Simulation summary

Q: What does PBE0-1/3 give for CaTl2SnSe4 in I-42m (remark: without LO-TO splitting)?
A: The highest Γ-point phonon frequency is 248 cm^-1.

Task: estimate the PET-OMAD-S (machine-learned potential) result for SrMgCu2Ge2 in P-3m1.
Answer: G_Hill 42.96 GPa, E_Hill 106.0 GPa, stiffness matrix element C11 153.6 GPa, stiffness matrix element C12 45.32 GPa, stiffness matrix element C13 28.28 GPa and stiffness matrix element C33 102.4 GPa